First-principles data

| formula | symmetry | system | functional | remark | result |
|---|---|---|---|---|---|
| BiGaSe3 | Ama2 | V_Se center | the study of a defect in HSE06 (with r²SCAN+rVV10's lattice and size correction) | - | ΔE between deepest V_anion level and nearest band edge (HSE06) 0.71 eV; donor level below the CBM (HSE06) 1.21 eV |
| ZnGa2SnN4 | Pmn2_1 | V_N center | the study of a defect in HSE06 (with r²SCAN's lattice and size correction) | - | ΔE between deepest V_anion level and nearest band edge (HSE06) 0.12 eV |
| BaThS3 | Pnma | S vacancy | the study of a defect in HSE06 (on r²SCAN's structures) | - | ΔE between deepest V_anion level and nearest band edge (HSE06) 0.54 eV; donor level below the CBM (HSE06) 0.13 eV |
| Li3CuHgZnSnSiS8 | P2 | V_S center | the study of a defect in HSE06 (with r²SCAN's lattice and size correction) | - | ΔE between deepest V_anion level and nearest band edge (HSE06) 0.46 eV |
| Ruddlesden–Popper Sr3Ti2O7 | I4/mmm | V_O center | a hydrogen-like model (on r²SCAN's band mass) | a hydrogen-like estimate | ΔE between deepest V_anion level and nearest band edge (HSE06) 0.00 eV; donor level below the CBM (HSE06) 0.00 eV |